Simulation summary

Co3AgRu3 [R3m] / PET-OMat-S (machine-learned potential) / C44: 69.89 GPa / ν_VRH: 0.293 / aggregate compressional wave velocity VP: 5.469 km s⁻¹ / S-wave velocity of the polycrystalline material: 2.961 km s⁻¹ / Debye temperature from elastic wave velocities: 415.8 K
CuCaSr4 [P4/mmm] / PET-OMAD-S (machine-learned potential) / C44: 10.77 GPa / ν_VRH: 0.265 / aggregate compressional wave velocity VP: 3.022 km s⁻¹ / S-wave velocity of the polycrystalline material: 1.710 km s⁻¹ / Debye temperature from elastic wave velocities: 165.1 K